First-principles data

Formula; Symmetry; System; Method; Remark; Result
MgRuF₆; R3̄; -; r²SCAN; -; "mean phonon frequency (Mg) 327 cm-1; mean phonon frequency (Ru) 279 cm-1; mean phonon frequency (F) 312 cm-1"
AgMgCo₂F₈; Amm2; -; r²SCAN+U; -; "mean on site force constant (Ag) 188 N/m; mean on site force constant (Mg) 179 N/m; mean on site force constant (Co) 196 N/m; mean on site force constant (F) 101 N/m"
Ca₃BN₃; P4/mmm; electron transport; HSE06+SOC; -; "highest power factor over relaxation time (300 K) 2.6 ×10¹⁰ W/(m K² s); highest power factor over relaxation time (600 K) 8.1 ×10¹⁰ W/(m K² s); highest power factor over relaxation time (900 K) 19 ×10¹⁰ W/(m K² s)"
Ba₂Y₃Si₂O₈F₅; Pba2; at 300 K; r²SCAN; -; "lattice thermal conductivity 1.5 W/(m K); isotopically pure lattice thermal conductivity 1.5 W/(m K); lattice thermal conductivity in 100 nm grains 1.3 W/(m K); lattice thermal diffusivity 0.67 mm²/s; isochoric heat capacity 2.25 MJ/(m³ K); heat capacity weighted anharmonic linewidth percent of frequency 3.0"
BaMg2Al2N4; Cm; electrons; r²SCAN+SOC; -; "highest power factor over relaxation time (300 K) 7.1 ×10¹⁰ W/(m K² s); highest power factor over relaxation time (600 K) 22 ×10¹⁰ W/(m K² s); highest power factor over relaxation time (900 K) 38 ×10¹⁰ W/(m K² s)"
Zn₂MoO₄(SeO₃); P2₁; electron transport; r²SCAN+SOC; -; "Seebeck coefficient at 900 K (doping 1e+18 per cm³) -805 μV/K; Seebeck coefficient at 900 K (doping 1e+19 per cm³) -607 μV/K; Seebeck coefficient at 900 K (doping 1e+20 per cm³) -408 μV/K; Seebeck coefficient at 900 K (doping 1e+21 per cm³) -209 μV/K"
Sr₂MgAsP; Cmc2₁; -; r²SCAN and r²SCAN+rVV10; -; "largest Pockels coefficient 1.65 pm/V; largest n3r 32.6 pm/V; largest n3r over the permittivity along the field 2.41 pm/V"
PdF₅; C2/c; -; r²SCAN+rVV10; -; "mean phonon frequency (Pd) 270 cm-1; mean phonon frequency (F) 326 cm-1"
Ba₂Cu₂O₃; C2/m; holes; r²SCAN+SOC; The holes are so heavy that they may hop rather than move in bands, which the calculation assumes; "Seebeck coefficient at 300 K (doping 1e+18 per cm³) 808 μV/K; Seebeck coefficient at 300 K (doping 1e+19 per cm³) 609 μV/K; Seebeck coefficient at 300 K (doping 1e+20 per cm³) 412 μV/K; Seebeck coefficient at 300 K (doping 1e+21 per cm³) 220 μV/K"
LiInSi₂O₆ pyroxene; -; at 300 K; r²SCAN; -; "lattice thermal conductivity 7.7 W/(m K); isotopically pure lattice thermal conductivity 7.7 W/(m K); lattice thermal conductivity in 100 nm grains 5.1 W/(m K); lattice thermal diffusivity 3.2 mm²/s; isochoric heat capacity 2.44 MJ/(m³ K); heat capacity weighted anharmonic linewidth percent of frequency 1.9"
AgZn₃(CO₃)₄; C2; -; r²SCAN and HSE06; signs depend on the cell's orientation; "piezoelectric strain coefficient (d14) -0.3 pC/N; piezoelectric strain coefficient (d16) 2.2 pC/N; piezoelectric strain coefficient (d21) 0.1 pC/N; piezoelectric strain coefficient (d22) -0.8 pC/N; piezoelectric strain coefficient (d23) 2.0 pC/N; piezoelectric strain coefficient (d25) -0.9 pC/N"
Na₃AlP₂; Ibam; electron transport; r²SCAN+SOC; -; "Seebeck coefficient at 600 K (doping 1e+18 per cm³) -579 μV/K; Seebeck coefficient at 600 K (doping 1e+19 per cm³) -382 μV/K; Seebeck coefficient at 600 K (doping 1e+20 per cm³) -200 μV/K; Seebeck coefficient at 600 K (doping 1e+21 per cm³) -71 μV/K"
ThNiIn; P-62m; -; PBEsol+SOC; -; "root mean square Fermi speed 0.32 ×10⁶ m/s; coupling weighted logarithmic mean phonon energy 9.7 meV; coupling weighted root mean square phonon energy 12 meV; lambda times mean square phonon energy 56 meV²; phonon energy below which half of lambda lies 10 meV; highest phonon energy 28 meV"
GeMoO4; I41md; -; r²SCAN+U and HSE06; -; static permittivity 17.6
InRhF₆; C2/m; -; r²SCAN+rVV10; -; "rms displacement at 298 K (F, a) 0.124 Å; rms displacement at 298 K (F, b) 0.136 Å; rms displacement at 298 K (F, c) 0.128 Å"
NaCdSb; Pnma; -; r²SCAN+SOC; The undoped crystal's own electrons and holes change the coefficient by 10 μV/K or more up to 10¹⁸ per cm³ at 300 K, up to 10¹⁹ at 600 K and up to 10²⁰ at 900 K, and the second set's often at heavier doping and lower temperature too. Those values, of which some even have their sign reversed, hang on the gap, and on giving electrons and holes the same relaxation time. r2SCAN usually makes a gap too narrow. HSE06 gives these bands a gap of 0.43 eV; "undoped conductivity over relaxation time (c, 300 K) 0.017 ×10¹⁸ per Ω m s; undoped conductivity over relaxation time (c, 600 K) 0.53 ×10¹⁸ per Ω m s; undoped conductivity over relaxation time (c, 900 K) 2.1 ×10¹⁸ per Ω m s"